When the reaction [C5H7O2]* + MoOF4 → F* + [C5H7O2]MoOF3* at a full inhibitor layer of acetylacetone (enol) (bound by Hacac → C5H7O2* + ½ H2; 3.4 per nm²) on bare TiN(100) (1.78 nm² cell, gas at 10 Pa) is calculated with transition-state theory on r²SCAN+rVV10 (remark: not checked against measurements; each molecule is taken to wait as the bound ion; its electronic state is in doubt; the adsorbed precursor is ionized, so this holds only at about one per cell; with estimated vibrations), the log10 of the prefactor of the reaction from the adsorbed state in s⁻¹ at 400 °C is 10.8 and the base-10 logarithm of the unimolecular rate constant from the adsorbed state in s⁻¹ at 400 °C is 0.0.
We ran transition-state theory on r²SCAN+rVV10 on the reaction [C5HF6O2]* + Hf(NMe2)4 → NMe2* + [C5HF6O2]Hf(NMe2)3 (Hf(NMe2)4 = tetrakis(dimethylamido)hafnium) at a full inhibitor layer of hexafluoroacetylacetone (enol) (bound by Hhfac + NH2* → C5HO2F6* + NH3; 1.7 per nm²), less one molecule per cell, on a-Si3N4 with 4.3 NH2/nm² and 4.3 NH/nm² (at a gas pressure of 10 Pa, in a 1.16 nm² simulation cell) (remark: not checked against measurements; from a constrained structure, not a true saddle; its edge-sharing tetrahedra may be unusually reactive; one patch of a glass that a learned potential made; the slab has a lower form; with estimated vibrations) and found that its log10 of the prefactor of the reaction from the adsorbed state in s⁻¹ at 250 °C is 10.7 and its base-10 logarithm of the unimolecular rate constant from the adsorbed state in s⁻¹ at 250 °C is -12.7.